First-principles data

Ag4Zn2Si2SeSTe6 in P1
functional: HSE06
calculated energy gap: 0.84 eV

TiRhCoGe in #160, +1.6% biaxial (0001) strain at constant perpendicular cell length
functional: r2SCAN
magnetic moment: 0.00 μB per atom

MgCd3Zn2S6 in #156, biaxially strained by -1% in the (11-20) plane
functional: r2SCAN
volume: 22.8 Å^3/atom

Sn4Cd4Te3Se5 in Cmm2
functional: PET-OMat-S (machine-learned potential)
remark: doubtful: it includes the strain energy of another functional's geometry
enthalpy of formation: -0.36 eV per atom